Calculated properties

Ag2PbSeS (I4cm)
functional: r2SCAN+rVV10 shifted to the HSE06 gap
static refractive index n(0): 3.35
ε∞: 11.2
refractive index at 589 nm: 4.35
Δn (long-wavelength limit): 0.430
birefringence at a wavelength of 589 nm: 0.787
threshold energy for direct absorption of 1 per micrometer: 1.33 eV

Mg2MnNb2O8 (C2/c)
functional: r2SCAN+U shifted to the HSE06 gap
static refractive index n(0): 2.07
ε∞: 4.30
refractive index at 589 nm: 2.13
Δn (long-wavelength limit): 0.069
birefringence at a wavelength of 589 nm: 0.076
Abbe number Vd: 23

Rb2CuAlP2 (Ibam)
functional: r2SCAN+rVV10 shifted to the HSE06 gap
static refractive index n(0): 2.69
ε∞: 7.25
refractive index at 589 nm: 3.09
Δn (long-wavelength limit): 0.181
birefringence at a wavelength of 589 nm: 0.332
threshold energy for direct absorption of 1 per micrometer: 2.17 eV

Na2GaAlSe4 (I-4)
functional: r2SCAN+rVV10 shifted to the HSE06 gap
static refractive index n(0): 2.21
ε∞: 4.90
refractive index at 589 nm: 2.33
Δn (long-wavelength limit): 0.068
birefringence at a wavelength of 589 nm: 0.063
Abbe number Vd: 14

Fe6O7F5 (C2)
functional: r2SCAN+U shifted to the HSE06 gap
static refractive index n(0): 2.24
ε∞: 5.02
refractive index at 589 nm: 2.82
Δn (long-wavelength limit): 0.467
birefringence at a wavelength of 589 nm: 1.170
threshold energy for direct absorption of 1 per micrometer: 2.04 eV

Cs2HgBr2F2 (I4/mmm)
functional: r2SCAN+rVV10 shifted to the HSE06 gap
static refractive index n(0): 1.77
ε∞: 3.14
refractive index at 589 nm: 1.81
Δn (long-wavelength limit): 0.166
birefringence at a wavelength of 589 nm: 0.189
Abbe number Vd: 28

Tc(HF2)F4 (P-1)
functional: r2SCAN+rVV10 shifted to the HSE06 gap
static refractive index n(0): 1.70
ε∞: 2.91
refractive index at 589 nm: 1.76
Δn (long-wavelength limit): 0.243
birefringence at a wavelength of 589 nm: 0.285
threshold energy for direct absorption of 1 per micrometer: 2.57 eV

CaPdF4 (P2_1/c)
functional: r2SCAN shifted to the HSE06 gap
static refractive index n(0): 1.63
ε∞: 2.67
refractive index at 589 nm: 1.66
Δn (long-wavelength limit): 0.062
birefringence at a wavelength of 589 nm: 0.082
Abbe number Vd: 25